Relaxed structures from a DFT study of these cases:
- MoO2Cl2 adsorbed on a full inhibitor layer of acetylacetone (enol) (bound by Hacac + OH* → C5H7O2* + H2O; 2.8 per nm²) on wurtzite CoO(0001) with 5.7 bridging OH per nm² (a model of cobalt's native oxide)
- the reaction O-H* + MoO2Cl2 → O-MoO2Cl* + HCl at a full inhibitor layer of acetylacetone (enol) (bound by Hacac + OH* → C5H7O2* + H2O; 2.8 per nm²) on wurtzite CoO(0001) with 5.7 bridging OH per nm² (a model of cobalt's native oxide)
- the reaction MoO2Cl2 → MoO2Cl* + Cl* at a full inhibitor layer of acetylacetone (enol) (bound by Hacac + OH* → C5H7O2* + H2O; 2.8 per nm²) on wurtzite CoO(0001) with 5.7 bridging OH per nm² (a model of cobalt's native oxide)
- MoO2Cl2 adsorbed on a full inhibitor layer of acetylacetone (enol) (bound by Hacac + OH* → C5H7O2* + H2O; 2.8 per nm²), less one molecule per cell, on wurtzite CoO(0001) with 5.7 bridging OH per nm² (a model of cobalt's native oxide)
- the reaction MoO2Cl2 → MoO2Cl* + Cl* at a full inhibitor layer of acetylacetone (enol) (bound by Hacac + OH* → C5H7O2* + H2O; 2.8 per nm²), less one molecule per cell, on wurtzite CoO(0001) with 5.7 bridging OH per nm² (a model of cobalt's native oxide)
- the reaction O-H* + MoO2Cl2 → O-MoO2Cl* + HCl at a full inhibitor layer of acetylacetone (enol) (bound by Hacac + OH* → C5H7O2* + H2O; 2.8 per nm²), less one molecule per cell, on wurtzite CoO(0001) with 5.7 bridging OH per nm² (a model of cobalt's native oxide)
- the reaction [C5H7O2]* + MoO2Cl2 → Cl* + [C5H7O2]MoO2Cl* at a full inhibitor layer of acetylacetone (enol) (bound by Hacac + OH* → C5H7O2* + H2O; 2.8 per nm²), less one molecule per cell, on wurtzite CoO(0001) with 5.7 bridging OH per nm² (a model of cobalt's native oxide)

They can include metastable forms and reference structures, such as a clean host or a free molecule. Learned potentials proposed many of the starting structures, and made any amorphous part.

A slab (C20Cl2Co48H40MoO62), relaxed in r2SCAN+rVV10 with the first 40 atoms held:
173
Lattice="12.7368 0 0 -6.3684 11.0304 0 0 0 27.5" pbc="T T F"
H 1.754 0.906 6
H 8.122 0.905 6.001
H 0.161 3.662 6
H 6.529 3.664 6.001
H -1.429 6.42 6.001
H 4.937 6.42 6
H -3.023 9.176 6.001
H 3.343 9.177 6.001
O 1.616 0.841 6.953
O 7.983 0.842 6.953
O 4.662 0.851 7.036
O 11.029 0.853 7.035
O 0.023 3.599 6.952
O 3.07 3.609 7.035
O 6.391 3.6 6.953
O 9.437 3.61 7.036
O -1.568 6.356 6.953
O 1.477 6.366 7.035
O 4.799 6.357 6.953
O 7.845 6.368 7.035
O -3.161 9.113 6.953
O -0.115 9.124 7.035
O 3.206 9.114 6.953
O 6.253 9.125 7.036
Co -0.131 1.685 7.573
Co 6.237 1.686 7.574
Co -1.722 4.443 7.574
Co 4.645 4.444 7.574
Co -3.314 7.199 7.574
Co 3.053 7.201 7.574
Co -4.906 9.958 7.574
Co 1.461 9.959 7.574
Co 3.227 1.888 7.74
Co 9.595 1.89 7.74
Co 1.635 4.645 7.739
Co 8.002 4.647 7.74
Co 0.044 7.403 7.741
Co 6.411 7.405 7.739
Co -1.549 10.16 7.74
Co 4.818 10.162 7.739
O -0.062 1.798 9.543
O 6.335 1.815 9.543
O -1.651 4.513 9.521
O 4.709 4.621 9.546
O -3.264 7.383 9.506
O 1.584 10.127 9.514
O -4.769 10.178 9.497
O 3.099 7.329 9.554
O 9.545 1.821 9.689
O 3.241 1.858 9.71
O 1.597 4.577 9.701
O 7.931 4.609 9.697
O -0.023 7.321 9.668
O 6.281 7.339 9.684
O 4.716 10.107 9.67
O -1.563 10.161 9.672
Co -1.679 6.389 10.052
Co -3.19 9.229 10.141
Co 1.581 0.971 10.191
Co -0.039 3.639 10.192
Co 6.285 3.656 10.162
Co 3.112 9.165 10.243
Co 6.373 9.235 10.177
Co 7.923 0.904 10.26
Co 4.659 6.43 10.293
Co 7.913 6.478 10.306
Co 0.024 9.202 10.257
Co 11.112 0.901 10.389
Co 9.513 3.648 10.363
Co 3.188 3.685 10.411
Co 1.556 6.417 10.381
Co 4.806 0.93 10.455
O -1.738 6.237 11.96
O 1.625 0.989 12.146
O 0.038 3.599 12.14
O 6.248 3.603 12.118
O -3.095 9.213 12.059
O 6.461 9.334 12.092
O 7.953 0.841 12.183
O 0.022 9.104 12.169
O 3.137 9.126 12.173
O 9.374 3.608 12.319
O 4.663 6.448 12.28
O 7.89 6.567 12.28
O 11.038 0.828 12.355
O 4.778 0.851 12.43
O 3.185 3.663 12.394
O 1.436 6.397 12.359
Co -1.653 4.44 12.642
Co -4.663 10.152 12.618
Co -0.066 1.738 12.71
Co 7.795 4.643 12.735
Co -3.13 7.386 12.665
Co -0.254 7.275 12.772
Co 6.405 1.799 12.862
Co 4.799 4.622 12.85
Co 6.25 7.521 12.855
Co 1.545 10.028 12.934
Co 1.529 4.548 13.01
Co 3.052 7.378 12.953
Co 4.745 9.987 12.998
Co 3.158 1.782 13.098
Co -1.551 9.969 13.124
Co 9.422 1.726 13.207
O -1.762 8.068 14.01
O 5.351 8.576 14.248
O 6.656 5.177 14.339
O 2.933 10.607 14.347
O -3.678 10.752 14.289
O 7.659 2.315 14.368
O 0.084 10.507 14.424
O 0.473 2.267 14.573
Cl -1.01 4.939 14.726
H 9.141 4.826 14.829
H -3.683 6.583 14.775
H 4.629 8.166 14.753
O 10.369 2.176 14.926
H -0.072 3.01 14.912
O 1.923 4.841 14.929
O 2.864 7.644 14.921
H -1.494 7.7 14.864
O 3.4 2.317 14.982
H 0.76 1.7 15.307
C 8.736 5.697 15.343
C 7.249 5.648 15.379
H 7.104 9.159 15.368
C -4.131 10.685 15.493
C 7.561 2.533 15.632
C 2.791 10.504 15.617
H -4.002 8.589 15.714
C 0.293 10.39 15.687
H 5.589 1.825 15.762
H 5.715 3.555 15.833
O 4.396 5.848 15.904
Mo 2.272 6.247 15.923
C -4.719 9.385 15.934
H 4.841 10.993 15.934
C 2.964 1.959 16.106
C 9.993 2.491 16.092
H -1.619 9.553 16.105
C 6.185 2.632 16.18
H 9.189 5.758 16.331
C 1.56 10.419 16.272
C 2.301 0.73 16.373
Cl 0.215 7.303 16.36
C 4.047 10.438 16.433
C 8.656 2.674 16.475
C 6.626 6.149 16.515
H 4.373 9.398 16.495
C -0.912 10.243 16.567
H 4.944 0.171 16.663
C 5.255 6.306 16.727
H -0.879 1.944 17.009
H -1.251 3.669 17.049
H 3.794 3.712 17.014
H -4.955 9.379 16.998
C 11.055 2.669 17.148
H 6.163 2.601 17.268
C 3.131 2.892 17.267
H 7.283 6.527 17.286
H 1.594 10.311 17.348
H 1.967 0.566 17.39
H 3.893 10.814 17.444
H 8.452 2.88 17.517
H 2.161 3.324 17.527
O 2.412 5.901 17.595
H -0.649 9.883 17.559
H 4.046 7.741 17.805
C 4.86 7.04 17.981
H 3.495 2.359 18.148
H 10.648 2.566 18.153
H 5.72 7.568 18.389
H 4.481 6.333 18.721

A slab (C15Cl2Co48H34MoO61), relaxed in r2SCAN+rVV10 with the first 40 atoms held:
161
Lattice="12.7368 0 0 -6.3684 11.0304 0 0 0 25" pbc="T T F"
H 1.754 0.906 6.001
H 8.122 0.905 6.001
H 0.161 3.662 6
H 6.529 3.664 6.001
H -1.429 6.42 6.001
H 4.937 6.42 6.001
H -3.023 9.176 6.001
H 3.343 9.177 6.001
O 1.616 0.841 6.953
O 7.983 0.842 6.953
O 4.662 0.851 7.036
O 11.029 0.853 7.035
O 0.023 3.599 6.952
O 3.07 3.609 7.035
O 6.391 3.6 6.953
O 9.437 3.61 7.036
O -1.568 6.356 6.953
O 1.477 6.366 7.035
O 4.799 6.357 6.953
O 7.845 6.368 7.035
O -3.161 9.113 6.953
O -0.115 9.124 7.035
O 3.206 9.114 6.953
O 6.253 9.125 7.036
Co -0.131 1.685 7.573
Co 6.237 1.686 7.574
Co -1.722 4.443 7.574
Co 4.645 4.444 7.574
Co -3.314 7.199 7.574
Co 3.053 7.201 7.574
Co -4.906 9.958 7.574
Co 1.461 9.959 7.574
Co 3.227 1.888 7.74
Co 9.595 1.89 7.74
Co 1.635 4.645 7.739
Co 8.002 4.647 7.74
Co 0.044 7.403 7.741
Co 6.411 7.405 7.739
Co -1.549 10.16 7.74
Co 4.818 10.162 7.739
O 6.397 1.806 9.535
O -0.023 1.864 9.524
O -1.688 4.625 9.521
O 4.753 4.556 9.503
O 3.112 7.319 9.533
O -3.27 7.383 9.534
O -4.826 10.133 9.537
O 1.542 10.103 9.524
O 3.19 1.774 9.684
O 9.542 1.869 9.71
O 1.57 4.601 9.679
O 7.916 4.621 9.695
O 0.032 7.289 9.685
O 6.314 7.381 9.676
O -1.615 10.07 9.686
O 4.723 10.156 9.679
Co 1.522 0.927 10.245
Co 6.313 3.642 10.212
Co -0.09 3.711 10.174
Co 3.173 3.66 10.238
Co 4.702 6.39 10.154
Co -1.664 6.465 10.165
Co -3.267 9.2 10.242
Co 3.115 9.16 10.18
Co 4.824 0.897 10.287
Co 7.961 0.871 10.275
Co 7.907 6.474 10.332
Co 0.002 9.145 10.291
Co 6.325 9.24 10.29
Co 11.16 0.977 10.358
Co 9.515 3.718 10.378
Co 1.602 6.408 10.449
O -0.15 3.771 12.086
O 4.791 6.207 12.058
O -1.681 6.573 12.09
O 3.201 9.05 12.093
O 8.103 0.71 12.223
O 1.548 0.945 12.204
O 6.305 3.54 12.152
O 3.162 3.59 12.165
O 0.001 9.069 12.229
O -3.236 9.247 12.213
O 4.896 0.873 12.264
O 11.212 0.988 12.317
O 9.437 3.798 12.341
O 7.83 6.525 12.311
O 6.296 9.246 12.253
O 1.666 6.346 12.441
Co 6.541 1.737 12.783
Co 3.231 1.783 12.767
Co -1.652 4.755 12.819
Co -3.262 7.413 12.808
Co 6.148 7.367 12.835
Co -1.534 10.035 12.819
Co 4.663 10.133 12.846
Co -4.854 10.153 12.816
Co 0.024 2.01 12.93
Co 4.747 4.464 12.94
Co 7.78 4.644 12.872
Co 3.331 7.259 12.858
Co 9.543 1.854 13.025
Co 1.551 4.429 12.975
Co -0.021 7.228 13.021
Co 1.662 9.913 12.976
O 4.742 7.926 14.165
O 7.75 2.255 14.3
O 0.97 3.079 14.311
O 6.367 5.066 14.32
O -0.682 5.733 14.312
O 3.307 10.549 14.32
O 3.532 4.836 14.489
O 1.171 8.691 14.504
O 10.496 2.623 14.604
O 3.245 1.406 14.662
O -2.874 7.043 14.749
H 1.686 2.656 14.804
H -2.001 6.572 14.837
O -1.792 10.135 14.776
O -4.656 10.237 14.759
H -0.143 5.15 14.862
H 4.753 7.502 15.031
H -2.978 7.679 15.496
Mo -3.207 10.878 15.525
C 7.766 2.145 15.585
C 6.264 5.302 15.577
C 3.452 10.24 15.558
H 11.544 0.466 15.726
C 3.768 5.071 15.72
H 5.653 2.322 15.836
C 10.176 2.719 15.827
H 8.379 5.172 15.836
C 1.411 8.817 15.758
H 6.287 0.687 15.959
H 5.462 9.79 16.031
H 1.718 5.453 16.134
C 6.485 1.731 16.23
C 4.753 10.609 16.199
C 8.905 2.395 16.344
H -0.514 3.024 16.348
C 5.039 5.33 16.257
C 7.514 5.604 16.335
H 0.182 7.153 16.266
C 2.485 9.543 16.29
H 7.661 6.69 16.363
C 2.586 5.029 16.639
C 0.456 8.126 16.676
H -0.47 8.712 16.714
C -1.502 3.228 16.761
H 2.36 3.981 16.865
H -1.615 4.314 16.852
Cl -3.25 8.907 17.124
H 6.509 1.81 17.315
H 5.087 5.515 17.322
H 4.657 10.758 17.274
H 8.795 2.383 17.42
H 7.457 5.255 17.366
H 2.634 9.478 17.36
Cl 3.074 1.053 17.545
H 2.768 5.552 17.577
H 0.841 8.02 17.689
H -1.601 2.805 17.761

A slab (C15Cl2Co48H34MoO61), relaxed in r2SCAN+rVV10 with the first 40 atoms held:
161
Lattice="12.7368 0 0 -6.3684 11.0304 0 0 0 25" pbc="T T F"
H 1.754 0.906 6.001
H 8.122 0.905 6.001
H 0.161 3.662 6
H 6.529 3.664 6.001
H -1.429 6.42 6.001
H 4.937 6.42 6.001
H -3.023 9.176 6.001
H 3.343 9.177 6.001
O 1.616 0.841 6.953
O 7.983 0.842 6.953
O 4.662 0.851 7.036
O 11.029 0.853 7.035
O 0.023 3.599 6.952
O 3.07 3.609 7.035
O 6.391 3.6 6.953
O 9.437 3.61 7.036
O -1.568 6.356 6.953
O 1.477 6.366 7.035
O 4.799 6.357 6.953
O 7.845 6.368 7.035
O -3.161 9.113 6.953
O -0.115 9.124 7.035
O 3.206 9.114 6.953
O 6.253 9.125 7.036
Co -0.131 1.685 7.573
Co 6.237 1.686 7.574
Co -1.722 4.443 7.574
Co 4.645 4.444 7.574
Co -3.314 7.199 7.574
Co 3.053 7.201 7.574
Co -4.906 9.958 7.574
Co 1.461 9.959 7.574
Co 3.227 1.888 7.74
Co 9.595 1.89 7.74
Co 1.635 4.645 7.739
Co 8.002 4.647 7.74
Co 0.044 7.403 7.741
Co 6.411 7.405 7.739
Co -1.549 10.16 7.74
Co 4.818 10.162 7.739
O 6.373 1.847 9.524
O -1.674 4.567 9.52
O 4.727 4.578 9.508
O 3.115 7.341 9.526
O -3.276 7.408 9.524
O 1.552 10.118 9.519
O -4.785 10.163 9.542
O -0.05 1.802 9.551
O 3.152 1.78 9.691
O 9.575 1.855 9.711
O 1.524 4.559 9.681
O 7.918 4.624 9.696
O 0.01 7.278 9.672
O 6.312 7.399 9.673
O -1.547 10.092 9.685
O 4.743 10.147 9.686
Co -1.686 6.418 10.077
Co 7.949 0.912 10.221
Co -0.105 3.629 10.238
Co 6.296 3.674 10.215
Co 4.701 6.41 10.158
Co -3.217 9.235 10.204
Co 3.132 9.184 10.183
Co 1.502 0.939 10.345
Co 4.806 0.93 10.279
Co 3.156 3.66 10.252
Co 7.903 6.482 10.308
Co 0.041 9.131 10.281
Co 6.366 9.265 10.286
Co 9.506 3.697 10.385
Co 1.606 6.389 10.368
Co 11.152 0.94 10.459
O -1.768 6.44 11.995
O 4.77 6.315 12.071
O 3.141 9.115 12.104
O 7.996 0.804 12.154
O 4.863 0.905 12.247
O -0.224 3.591 12.153
O 3.157 3.619 12.187
O 6.251 3.613 12.157
O 0.075 8.903 12.234
O -3.037 9.272 12.168
O 6.421 9.322 12.242
O 1.512 0.961 12.307
O 9.378 3.776 12.342
O 1.657 6.315 12.35
O 7.816 6.539 12.29
O 11.129 0.878 12.424
Co -3.255 7.42 12.675
Co 3.209 1.795 12.797
Co 6.473 1.823 12.818
Co -1.688 4.665 12.844
Co -0.076 7.051 12.794
Co 3.266 7.318 12.826
Co 6.171 7.454 12.784
Co -4.664 10.137 12.805
Co -1.387 10.069 12.797
Co 1.489 4.4 12.883
Co 7.751 4.669 12.881
Co 1.588 9.984 12.874
Co 9.477 1.811 13.013
Co 4.712 4.55 12.95
Co 4.706 10.05 13.011
Co -0.089 1.952 13.32
O 4.704 8.223 14.036
O 7.765 2.326 14.309
O 6.322 5.153 14.314
O -0.752 5.819 14.267
O -0.123 10.4 14.34
O 0.896 3.404 14.438
O 3.494 5.211 14.408
O 10.581 2.604 14.531
O 2.75 10.509 14.451
O -2.871 7.253 14.677
O -4.035 9.751 14.678
H -0.135 5.276 14.781
H -1.988 6.799 14.79
O 0.11 0.647 14.933
H 1.63 3.056 14.963
H 4.906 8.152 14.977
Cl 3.289 1.583 15.07
H -2.889 8.145 15.056
C 6.214 5.517 15.544
C 7.816 2.346 15.594
C 3.713 5.594 15.602
C 0.016 10.095 15.578
C 2.505 10.366 15.697
H 5.85 1.552 15.83
C 10.295 2.709 15.769
H 8.078 6.479 15.818
H -2.102 10.018 15.798
Mo -5.068 10.696 15.796
H 1.964 6.755 15.916
C 4.985 5.736 16.177
C 1.242 10.097 16.239
H 4.496 10.958 16.175
C 6.524 2.243 16.333
C 9.006 2.525 16.302
H 6.015 3.212 16.321
H 8.077 4.787 16.251
C 7.483 5.703 16.302
H -0.416 2.568 16.426
H 1.818 5.073 16.412
C 2.494 5.932 16.409
C -1.213 9.753 16.364
H -1.144 4.154 16.604
H -1.217 8.683 16.595
C 3.657 10.445 16.642
C -1.334 3.081 16.707
Cl 6.525 8.869 16.655
H 3.977 9.432 16.898
H 5.025 6.044 17.213
O 1.887 0.281 17.269
H 7.312 5.974 17.341
H 1.209 9.92 17.307
H -1.232 10.285 17.316
H 6.665 1.946 17.371
H 8.918 2.57 17.379
H 2.732 6.22 17.432
H 3.379 10.944 17.57
H -1.594 2.876 17.744

A slab (C15Co48H34O59), relaxed in r2SCAN+rVV10 with the first 40 atoms held:
156
Lattice="12.7368 0 0 -6.3684 11.0304 0 0 0 25" pbc="T T F"
H 1.754 0.906 6.001
H 8.122 0.905 6.001
H 0.161 3.662 6
H 6.529 3.664 6.001
H -1.429 6.42 6.001
H 4.937 6.42 6.001
H -3.023 9.176 6.001
H 3.343 9.177 6.001
O 1.616 0.841 6.953
O 7.983 0.842 6.953
O 4.662 0.851 7.036
O 11.029 0.853 7.035
O 0.023 3.599 6.952
O 3.07 3.609 7.035
O 6.391 3.6 6.953
O 9.437 3.61 7.036
O -1.568 6.356 6.953
O 1.477 6.366 7.035
O 4.799 6.357 6.953
O 7.845 6.368 7.035
O -3.161 9.113 6.953
O -0.115 9.124 7.035
O 3.206 9.114 6.953
O 6.253 9.125 7.036
Co -0.131 1.685 7.573
Co 6.237 1.686 7.574
Co -1.722 4.443 7.574
Co 4.645 4.444 7.574
Co -3.314 7.199 7.574
Co 3.053 7.201 7.574
Co -4.906 9.958 7.574
Co 1.461 9.959 7.574
Co 3.227 1.888 7.74
Co 9.595 1.89 7.74
Co 1.635 4.645 7.739
Co 8.002 4.647 7.74
Co 0.044 7.403 7.741
Co 6.411 7.405 7.739
Co -1.549 10.16 7.74
Co 4.818 10.162 7.739
O 6.362 1.807 9.544
O -0.072 1.912 9.507
O -1.683 4.624 9.516
O 4.738 4.558 9.517
O 3.147 7.335 9.539
O -3.263 7.401 9.513
O 1.545 10.102 9.523
O -4.846 10.183 9.5
O 3.246 1.764 9.687
O 9.533 1.884 9.7
O 1.614 4.56 9.696
O 7.915 4.643 9.704
O 0.045 7.269 9.69
O 6.335 7.404 9.695
O -1.56 10.068 9.683
O 4.73 10.159 9.69
Co 1.511 0.993 10.146
Co -1.674 6.464 10.143
Co -3.266 9.249 10.135
Co 7.95 0.887 10.238
Co 6.312 3.646 10.206
Co -0.088 3.738 10.201
Co 4.731 6.389 10.169
Co 3.119 9.181 10.197
Co 3.203 3.617 10.324
Co 0.028 9.127 10.314
Co 6.352 9.277 10.312
Co 4.837 0.864 10.379
Co 11.143 0.988 10.356
Co 9.52 3.729 10.38
Co 1.639 6.385 10.405
Co 7.939 6.499 10.351
O -3.327 9.348 12.049
O 1.438 1.091 12.059
O -0.15 3.838 12.118
O 4.838 6.223 12.097
O -1.775 6.538 12.061
O 3.15 9.115 12.132
O 8.089 0.761 12.173
O 6.337 3.553 12.156
O 11.177 1.004 12.31
O 3.251 3.473 12.274
O 9.458 3.803 12.338
O 7.901 6.591 12.348
O 0.052 8.983 12.261
O 6.38 9.353 12.281
O 4.92 0.748 12.378
O 1.731 6.293 12.411
Co 6.205 7.463 12.75
Co 3.186 1.611 12.832
Co 6.521 1.737 12.791
Co 7.824 4.686 12.812
Co -0.031 7.11 12.829
Co 3.349 7.306 12.773
Co -3.221 7.57 12.822
Co -4.791 10.346 12.828
Co -0.032 2.047 12.914
Co 1.601 4.372 12.934
Co -1.669 4.779 12.912
Co -1.592 9.865 12.897
Co 4.686 10.15 12.89
Co 9.516 1.841 13.046
Co 4.799 4.456 12.968
Co 1.607 9.993 12.971
O 4.748 8.103 14.045
O 2.579 0.325 14.235
O 7.77 2.22 14.302
O 1.006 3.057 14.306
O -0.645 5.869 14.282
O -2.278 8.581 14.264
O 3.341 10.736 14.328
O 6.56 5.014 14.367
O 10.519 2.692 14.587
O 3.802 4.734 14.67
O 0.693 9.906 14.733
H 1.673 2.558 14.794
H -0.011 5.365 14.806
H -1.652 8.079 14.798
H -3.191 10.836 14.785
H 4.8 7.764 14.945
H 8.107 7.04 15.3
C 6.496 5.662 15.465
C 7.745 2.4 15.57
C 3.457 10.513 15.583
C 4.021 5.426 15.711
H 11.63 0.596 15.779
H 5.691 2.887 15.791
C 10.17 2.96 15.777
H 2.299 6.643 15.889
C 1.099 9.796 15.93
H 5.467 9.885 15.852
H 6.071 1.186 16.019
H 8.547 5.487 15.994
C 7.769 6.255 15.987
C 6.419 2.2 16.234
C 5.289 5.849 16.157
C 4.821 10.708 16.176
C 8.874 2.772 16.301
H -0.523 3.209 16.33
C 2.398 10.08 16.384
H -1.53 4.636 16.549
H 2.095 5.017 16.531
C 2.793 5.854 16.468
C -1.505 3.546 16.665
H -0.064 8.208 16.728
H -0.883 9.759 16.729
C 0.08 9.278 16.911
H 7.658 6.681 16.982
H 5.33 6.4 17.088
H 6.457 2.356 17.311
H 4.805 10.74 17.264
H 8.741 2.948 17.36
H 2.596 9.943 17.439
H 3.016 6.24 17.462
H -1.669 3.311 17.716
H 0.382 9.417 17.947

A slab (C15Co48H34O59), relaxed in r2SCAN+rVV10 with the first 40 atoms held:
156
Lattice="12.7368 0 0 -6.3684 11.0304 0 0 0 25" pbc="T T F"
H 1.754 0.906 6.001
H 8.122 0.905 6.001
H 0.161 3.662 6
H 6.529 3.664 6.001
H -1.429 6.42 6.001
H 4.937 6.42 6.001
H -3.023 9.176 6.001
H 3.343 9.177 6.001
O 1.616 0.841 6.953
O 7.983 0.842 6.953
O 4.662 0.851 7.036
O 11.029 0.853 7.035
O 0.023 3.599 6.952
O 3.07 3.609 7.035
O 6.391 3.6 6.953
O 9.437 3.61 7.036
O -1.568 6.356 6.953
O 1.477 6.366 7.035
O 4.799 6.357 6.953
O 7.845 6.368 7.035
O -3.161 9.113 6.953
O -0.115 9.124 7.035
O 3.206 9.114 6.953
O 6.253 9.125 7.036
Co -0.131 1.685 7.573
Co 6.237 1.686 7.574
Co -1.722 4.443 7.574
Co 4.645 4.444 7.574
Co -3.314 7.199 7.574
Co 3.053 7.201 7.574
Co -4.906 9.958 7.574
Co 1.461 9.959 7.574
Co 3.227 1.888 7.74
Co 9.595 1.89 7.74
Co 1.635 4.645 7.739
Co 8.002 4.647 7.74
Co 0.044 7.403 7.741
Co 6.411 7.405 7.739
Co -1.549 10.16 7.74
Co 4.818 10.162 7.739
O 6.368 1.83 9.532
O -0.067 1.873 9.521
O -1.672 4.607 9.512
O 4.733 4.564 9.52
O 3.144 7.345 9.537
O -3.262 7.402 9.508
O 1.523 10.105 9.525
O -4.834 10.163 9.512
O 3.238 1.767 9.691
O 9.562 1.879 9.701
O 1.607 4.553 9.697
O 7.923 4.64 9.703
O 0.042 7.284 9.686
O 6.322 7.407 9.694
O -1.565 10.083 9.673
O 4.721 10.151 9.696
Co -1.671 6.455 10.116
Co 7.953 0.902 10.208
Co 1.522 0.971 10.169
Co -0.086 3.706 10.194
Co 6.311 3.659 10.208
Co 4.72 6.393 10.173
Co -3.24 9.242 10.162
Co 3.1 9.191 10.199
Co 3.203 3.619 10.326
Co 7.934 6.502 10.329
Co -0.001 9.142 10.34
Co 6.345 9.277 10.317
Co 4.85 0.872 10.372
Co 11.146 0.967 10.397
Co 9.527 3.724 10.379
Co 1.631 6.388 10.382
O -1.774 6.484 12.027
O 8.087 0.816 12.137
O 1.488 1.047 12.108
O -0.159 3.762 12.115
O 4.813 6.243 12.107
O 3.082 9.128 12.138
O -3.248 9.325 12.069
O 6.339 3.607 12.16
O 4.97 0.792 12.336
O 3.25 3.497 12.287
O 9.454 3.797 12.338
O 7.881 6.616 12.318
O -0.042 8.984 12.276
O 6.355 9.374 12.293
O 11.182 0.956 12.366
O 1.707 6.288 12.386
Co 6.189 7.481 12.731
Co 3.252 1.621 12.776
Co 6.536 1.793 12.793
Co 7.838 4.721 12.801
Co -0.057 7.115 12.797
Co 3.306 7.316 12.75
Co -3.205 7.541 12.79
Co -4.748 10.275 12.774
Co 1.576 4.375 12.889
Co -1.656 4.744 12.899
Co 1.5 10.028 12.881
Co 9.516 1.845 13.043
Co -0.005 1.995 12.952
Co 4.799 4.485 12.987
Co 4.633 10.121 12.971
Co -1.634 9.931 13.224
O 4.707 8.154 14.016
O 3.011 0.061 14.091
O 7.801 2.264 14.312
O 1.048 3.078 14.306
O -0.629 5.844 14.258
O -2.244 8.316 14.328
O 3.109 10.699 14.329
O 6.604 5.059 14.378
O 0.27 10.367 14.489
O 10.585 2.668 14.569
O 3.857 4.737 14.723
H -1.645 7.653 14.698
H 1.79 2.7 14.791
H 0.018 5.356 14.781
H 4.781 7.832 14.921
H 2.93 0.026 15.047
H 8.187 7.106 15.209
C 6.542 5.764 15.439
H 5.718 2.03 15.616
C 7.793 2.526 15.562
C 3.029 10.534 15.595
C 10.243 2.997 15.748
C 4.075 5.474 15.732
C 0.536 10.256 15.731
C 7.814 6.377 15.938
H 2.301 6.618 15.924
H 8.578 5.597 16.012
H 4.981 9.795 15.992
H 11.189 0.505 16.126
C 5.335 5.965 16.131
C 6.476 2.451 16.278
C 8.941 2.89 16.271
H -0.443 3.186 16.303
H -1.206 9.182 16.317
C 1.828 10.315 16.282
C 4.322 10.589 16.354
H -1.4 4.651 16.489
C 2.853 5.875 16.513
H -1.317 10.91 16.535
H 6.151 3.449 16.582
C -1.413 3.564 16.627
H 2.197 5.011 16.632
C -0.64 10.058 16.642
H 7.693 6.869 16.902
H 5.374 6.557 17.037
H 6.563 1.84 17.179
H 8.811 3.127 17.32
H 1.898 10.206 17.356
H 4.188 10.495 17.43
H 3.09 6.309 17.484
H -1.592 3.357 17.682
H -0.35 9.959 17.687
